First-principles data

GaN, (As_N–Mn_Ga) defect complex, charge 0, spin 2, about C3v symmetry, nucleus: As with 3 Ga at 2.30 Å and 1 Mn at 2.31 Å, part of the defect, 2.31 Å from the atom with the most spin
functional: HSE06 hybrid DFT
⁷⁵As NQCC: 111 MHz
electric field gradient asymmetry parameter: 0.00
N↑ − N↓ in the atom's Voronoi cell: -0.198 electrons
s-projected spin magnetization within the atom's PAW sphere: -0.013 electrons
p-orbital spin population in the atom's PAW sphere: -0.131 electrons
d-projected spin magnetization within the atom's PAW sphere: 0.008 electrons

alpha-As₂Se₃, Pd_As defect, 4e Wyckoff site, 3 Se neighbours, mean distance 2.42 Å
functional: r2SCAN+rVV10 with HSE06 band edges
remark: such peaks were too low in GaN
PL peak position for radiative hole capture by the -1 charge state: 0.68 eV

clean Ir(111), C atom (bonded to O and Co, and to Ir of the surface; one of 4 alike) of intact adsorbed dicobalt hexacarbonyl tert-butylacetylene, surface concentration Γ = 0.63 nm⁻²
functional: PBEsol ΔSCF on r2SCAN+rVV10 geometries
remark: its lab check passed, but had no case like this; partly dissociated, with a bond stretched by over 18%; at best metastable, as a reacted form is lower
binding energy of the C 1s photoemission line (zero at the Fermi level, calibrated using one measured line): 285.76 eV

H transfer to the surface (Si₃H₈* → SiH₃SiH₂SiH₂* + H*) on the Si-terminated Mo₃Si(110) slab with a preadsorbed O layer of 17.0 atoms nm⁻², surface cell area 1.35 nm²
functional: RPBE//rev-vdW-DF2
remark: the layer has a lower arrangement that the search missed; the surface itself rearranges; counts from the reactant's rearranged layer; the top may be too high, as its layer is in a higher form than the reactant's; the search may have missed a lower arrangement of the layer; may include a further rebuilding of the surface; a lower path, on which other bonds change too, may exist; it binds differently on the clean surface
transition-state destabilisation relative to the clean surface, both energies referenced to the gas (positive = less stable): 2.48 eV

clean β-Si₃N₄(101̄0) surface, surface Si atom (bonded to 3 N, and to C of the adsorbate; 0.5 Å above the adsorbate-free surface's top heavy atom; one of 2 alike) beside reacted GaMe3 (split into CH3Ga (on N) and 2 × CH3 (on Si)), surface concentration Γ = 0.76 nm⁻²
functional: r2SCAN ΔSCF on r2SCAN+rVV10 geometries
remark: its lab check passed, but had no case like this; other products may be lower
BE(Si 2p3/2) relative to E_vac of the surface prior to adsorption (single-line experimental calibration): 107.48 eV
Si 2p3/2 CLS relative to the substrate component: 0.09 eV
initial-state contribution to the Si 2p3/2 core-level shift relative to the substrate peak: -0.08 eV
final-state contribution to the Si 2p3/2 core-level shift relative to the substrate peak: 0.17 eV

AsGa, (Te_As–V_Ga) defect complex, charge 0, spin 1, about C3v symmetry, nucleus: As with 4 Ga at 2.45 to 2.47 Å, 4.11 Å from the atom with the most spin, mean of 3 alike
functional: r2SCAN on HSE06 geometries
remark: the ground state is unsure; probably depends on the cell's size
⁷⁵As NQCC: 7.11 MHz
N↑ − N↓ in the atom's Voronoi cell: 0.032 electrons

GaP, (N_P–O_P) defect complex, charge +1, Cs symmetry, local vibrational mode: the 2nd highest of 6
functional: r2SCAN meta-GGA
ν_harm: 464 cm⁻¹
harmonic vibrational frequency (64-site supercell, single k-point): 468 cm⁻¹
localised-mode wavenumber in the harmonic approximation for ¹⁵N rather than ¹⁴N on the defect's N site: 451 cm⁻¹

S_Si + H near the Si₄O₅N₂/Si(001) interface, 2.9 Å from interface 1 on the Si side
functional: HISS
remark: one site in one model; one charge is only metastable; the same calculation in HSE06 missed its lab check
thermodynamic charge-state transition energy (0/-1) from the top of the silicon valence band: 1.79 eV

amorphous InGaZnO_x (In/Ga/Zn molar ratio 5/1/3), O atom (bonded to 3 In and 1 Zn; 3.81 Å from the defect) at two interstitial H from a split H2 (charge 0; as one H on metal and a hydroxyl; the metals nearest to either H are Zn at 1.7 Å, Zn at 2.0 Å, In at 2.5 Å, In at 2.6 Å and In at 2.6 Å)
functional: HSE06 on r2SCAN geometries
remark: such values missed their lab check; a learned potential made the glass
¹⁷O quadrupole coupling C_Q (eQV_zz/h): -2.51 MHz

amorphous InGaZnO4 (cooled at 3 K/ps), Ga atom (bonded to 4 O; 2.42 Å from the defect) at interstitial H (charge -1; as a hydroxyl; nearest metals Ga at 2.4 Å, Ga at 2.4 Å, Zn at 2.6 Å, Ga at 3.2 Å and Ga at 3.3 Å)
functional: HSE06 on r2SCAN geometries
remark: such values missed their lab check; a learned potential made the glass; it may ionize in a larger cell; metals trap two of the electrons, and in HSE06 such forms are almost never as stable as charge +1; the sign means little, as η is near 1
⁷¹Ga quadrupole coupling constant (C_Q): -16.3 MHz

EtOH adsorbed on Ge(100)-(2×1), with one SH and one H on each dimer, and every SH on the same side of the row, molecular adsorption, coverage 0.78 nm⁻²
functional: r2SCAN+rVV10 in VASP
remark: not checked against measurements
adsorption energy (negative if bound): -0.57 eV

gas-phase addition of N₂H₄ onto Mo((CH₃)₃CN)2(N(CH₃)₂)2, yielding the adduct Mo((CH₃)₃CNH)((CH₃)₃CN)(N(CH₃)₂)2(NH₂NH)
functional: PBE0-D3(BJ)//ωB97X-D3(BJ)
remark: not checked against measurements
molar reaction enthalpy Δ_rH at T = 298 K: 17.9 kJ/mol